Computed values

Crystal	System	Functional	Remark	Result
the bcc Mo(110) / 11 atomic planes of N-terminated rock-salt TiN(111) / bcc Mo(110) junction	listed from the bottom up, matched at 10:9:10 surface cells, strained by up to 0.9%, close-packed rows parallel	r2SCAN + Landauer transport	this method missed its lab check on sharp joins of pure metals; an idealized interface	RA 2.21 fΩ m²; mean electron reflectance 71.6 %; Landauer–Büttiker conductance per unit area 0.3244 ×10¹⁵ S/m²
TaN(111)/Rh(111) contact (N-terminated rock-salt TaN, fcc Rh)	from bottom to top, interface supercell of 3:4 surface cells, strain no more than 0.1%, close-packed rows 30° off those of the crystal before	PBEsol + Landauer transport	the same calculation in r2SCAN missed its lab check on sharp joins of pure metals; an idealized interface; a lower structure may exist	RA 1.78 fΩ m²; average electron backscattering probability at the interface for incidence from the lower TaN 74.2 %; mean electron reflection probability for incidence from the upper Rh 80.2 %; Landauer–Büttiker conductance per unit area 0.4347 ×10¹⁵ S/m²
bcc W(110) / δ-Ni2Si(010) junction	from bottom to top, interface supercell of 9:2 surface cells, strain no more than 2.1%, close-packed rows 6° off those of the crystal before	PBEsol + spin-orbit coupling + Landauer transport	the same calculation in r2SCAN missed its lab check on sharp joins of pure metals; an idealized interface	RA 2.62 fΩ m²; mean probability of electron backscattering into the lower W for incidence from that side 65.2 %; mean electron reflection probability, upper Ni2Si side 64.8 %; Landauer–Büttiker conductance per unit area 0.2477 ×10¹⁵ S/m²
the asymmetric 48.9° grain boundary (1 -4 0)/(-10 -2 7) (Σ51) in CsCl-type RhAl	-	r2SCAN + Landauer transport	this method missed its lab check on pure metals' clean boundaries	RA 4.24 fΩ m²; average electron reflection coefficient, incident from the (1 -4 0) grain 66.5 %; average electron reflection coefficient, incident from the (-10 -2 7) grain 63.7 %; Landauer–Büttiker conductance per unit area 0.1534 ×10¹⁵ S/m²
bcc Mo(110) / 7.5 C atoms per nm² / CsCl-type NiAl(110) junction	from bottom to top, interface supercell of 9:6 surface cells, strain no more than 2.5%, close-packed rows 16° off those of the crystal before	PBEsol + Landauer transport	the same calculation in r2SCAN missed its lab check on sharp joins of pure metals; an idealized interface	RA 1.34 fΩ m²; mean probability of electron backscattering into the lower Mo for incidence from that side 61.5 %; mean electron reflection probability, upper NiAl side 58.0 %; Landauer–Büttiker conductance per unit area 0.4455 ×10¹⁵ S/m²
asymmetric 54.0° grain boundary (-2 -11 8)/(-4 -1 2) (Σ63) in fcc Cu	-	PBEsol + Landauer transport	the same calculation in r2SCAN missed its lab check	RA 0.187 fΩ m²; average electron reflection coefficient, incident from the (-2 -11 8) grain 18.2 %; average electron reflection coefficient, incident from the (-4 -1 2) grain 17.3 %; Landauer–Büttiker conductance per unit area 0.9501 ×10¹⁵ S/m²
Σ5(310)[001] symmetric tilt GB in fcc Ir	-	PBEsol + spin-orbit coupling + Landauer transport	the same calculation in r2SCAN missed its lab check	RA 0.828 fΩ m²; mean electron reflectance 61.7 %; Landauer–Büttiker conductance per unit area 0.7458 ×10¹⁵ S/m²
(111)-oriented CoSi2–C–CoSi2 sandwich with Si-terminated CaF2-structure leads and 3.3 interlayer atoms per nm²	stack given from the bottom upwards, close-packed rows parallel, two leads in alignment	r2SCAN + Landauer transport	this method missed its lab check on sharp joins of pure metals; an idealized interface; a lower structure may exist	RA 1.17 fΩ m²; mean electron reflectance 49.2 %; Landauer–Büttiker conductance per unit area 0.4208 ×10¹⁵ S/m²
the asymmetric 94° grain boundary (-1 -2 1)/(-3 -2 5) in FeB-type TiSi	-	LAK + Landauer transport	the same calculation in r2SCAN missed its lab check on pure metals' clean boundaries	RA 6.43 fΩ m²; average electron reflection coefficient, incident from the (-1 -2 1) grain 60.6 %; average electron reflection coefficient, incident from the (-3 -2 5) grain 59.7 %; Landauer–Büttiker conductance per unit area 0.09356 ×10¹⁵ S/m²
the (21-33) twin boundary in WC-type TaN	-	PBEsol + Landauer transport	the same calculation in r2SCAN missed its lab check on pure metals' clean boundaries; a lower structure may exist; sensitive to the cell, as the crystal has few channels	RA 51.2 fΩ m²; mean electron reflectance 67.0 %; Landauer–Büttiker conductance per unit area 0.01308 ×10¹⁵ S/m²
the bcc W(110) / fcc Ir(111) junction	listed from the bottom up, matched at 14:15 surface cells, strained by up to 1.4%, each crystal's close-packed rows turned from the last one's by 11°	r2SCAN + Landauer transport	this method missed its lab check; an idealized interface	RA 1.44 fΩ m²; mean probability of electron backscattering into the lower W for incidence from that side 47.4 %; mean electron reflection probability for incidence from the upper Ir 76.9 %; Landauer–Büttiker conductance per unit area 0.4329 ×10¹⁵ S/m²
fcc Cu(111) / Zr-terminated CuAl2-type Zr2Si(110) junction	from bottom to top, interface supercell of 13:3 surface cells, strain no more than 1.4%, close-packed rows 11° off those of the crystal before	LAK + Landauer transport	the same calculation in r2SCAN missed its lab check on sharp joins of pure metals; an idealized interface	RA 3.92 fΩ m²; mean probability of electron backscattering into the lower Cu for incidence from that side 85.3 %; mean electron reflection probability, upper Zr2Si side 42.9 %; Landauer–Büttiker conductance per unit area 0.1636 ×10¹⁵ S/m²
interface between fcc Cu(111) and CrB-type HfAl(001)	from bottom to top, interface supercell of 19:6 surface cells, strain no more than 1.7%, close-packed rows 10° off those of the crystal before	PBEsol + spin-orbit coupling + Landauer transport	the same calculation in r2SCAN missed its lab check on sharp joins of pure metals; an idealized interface	RA 2.41 fΩ m²; mean probability of electron backscattering into the lower Cu for incidence from that side 78.0 %; mean electron reflection probability, upper HfAl side 40.2 %; Landauer–Büttiker conductance per unit area 0.2448 ×10¹⁵ S/m²
Σ5 (310)[001] symmetric tilt grain boundary in rock-salt TaC	-	r2SCAN + Landauer transport	this method missed its lab check on pure metals' clean boundaries; may not be converged	RA 3.62 fΩ m²; mean electron reflectance 78.6 %; Landauer–Büttiker conductance per unit area 0.2170 ×10¹⁵ S/m²
Rh (fcc)/CuAl (C2/m) interface in the (111)/(010) orientation	from bottom to top, interface supercell of 11:1 surface cells, strain no more than 2.4%, close-packed rows 5° off those of the crystal before	r2SCAN + Landauer transport	this method missed its lab check on sharp joins of pure metals; an idealized interface; it has moments that may be an artifact; a lower structure may exist	RA 1.18 fΩ m²; mean probability of electron backscattering into the lower Rh for incidence from that side 79.7 %; mean electron reflection probability, upper CuAl side 27.4 %; Landauer–Büttiker conductance per unit area 0.4546 ×10¹⁵ S/m²
(11-23) symmetric tilt grain boundary about the [1-100] axis in hcp Ru	-	r2SCAN + Landauer transport	this method missed its lab check; may not be converged	RA 0.649 fΩ m²; mean electron reflectance 53.0 %; Landauer–Büttiker conductance per unit area 0.8171 ×10¹⁵ S/m²
the (203)[010] symmetric tilt grain boundary in C11b WSi2	-	PBEsol + spin-orbit coupling + Landauer transport	the same calculation in r2SCAN missed its lab check on pure metals' clean boundaries; a lower structure may exist; sensitive to the cell, as the crystal has few channels	RA 10.1 fΩ m²; mean electron reflectance 61.5 %; Landauer–Büttiker conductance per unit area 0.06084 ×10¹⁵ S/m²
rock-salt TaC(001) / bcc W(110) junction	from bottom to top, interface supercell of 5:7 surface cells, strain no more than 0.3%, close-packed rows 9° off those of the crystal before	r2SCAN + Landauer transport	this method missed its lab check on sharp joins of pure metals; an idealized interface	RA 2.14 fΩ m²; average electron backscattering probability at the interface for incidence from the lower TaC 67.1 %; mean electron reflection probability for incidence from the upper W 62.3 %; Landauer–Büttiker conductance per unit area 0.3025 ×10¹⁵ S/m²
Σ21 (4-21)[11-2] symmetric tilt grain boundary in fcc Rh	-	LAK + Landauer transport	the same calculation in r2SCAN missed its lab check	RA 0.305 fΩ m²; mean electron reflectance 41.9 %; Landauer–Büttiker conductance per unit area 1.374 ×10¹⁵ S/m²
bcc Mo(110) / 3 atomic planes of N-terminated rock-salt TiN(111) / hcp Ru(0001) junction	written from the bottom layer up, lattice-matched with 14:12:15 surface cells, strains up to 3.8%, close-packed rows misoriented by 0° at the lower interface and 19° at the upper	PBEsol + Landauer transport	the same calculation in r2SCAN missed its lab check on sharp joins of pure metals; an idealized interface	RA 2.85 fΩ m²; mean probability of electron backscattering into the lower Mo for incidence from that side 77.4 %; mean electron reflection probability for incidence from the upper Ru 83.2 %; Landauer–Büttiker conductance per unit area 0.2812 ×10¹⁵ S/m²
Σ21 (541)[-111] symmetric tilt grain boundary in fcc Au	-	PBEsol + spin-orbit coupling + Landauer transport	the same calculation in r2SCAN missed its lab check; may depend on the cell's size	RA 0.151 fΩ m²; mean electron reflectance 11.9 %; Landauer–Büttiker conductance per unit area 0.7837 ×10¹⁵ S/m²
Σ39 (752)[-111] symmetric tilt grain boundary in fcc Al	-	r2SCAN + Landauer transport	this method missed its lab check	RA 0.379 fΩ m²; mean electron reflectance 34.5 %; Landauer–Büttiker conductance per unit area 0.9099 ×10¹⁵ S/m²
the Σ53 (950)[001] symmetric tilt grain boundary in bcc Mo	-	r2SCAN + Landauer transport	this method missed its lab check	RA 0.824 fΩ m²; mean electron reflectance 49.8 %; Landauer–Büttiker conductance per unit area 0.6045 ×10¹⁵ S/m²
the (10-15) twin boundary in WC-type MoP	-	LAK + Landauer transport	the same calculation in r2SCAN missed its lab check on pure metals' clean boundaries; a lower structure may exist	RA 1.85 fΩ m²; mean electron reflectance 57.1 %; Landauer–Büttiker conductance per unit area 0.3086 ×10¹⁵ S/m²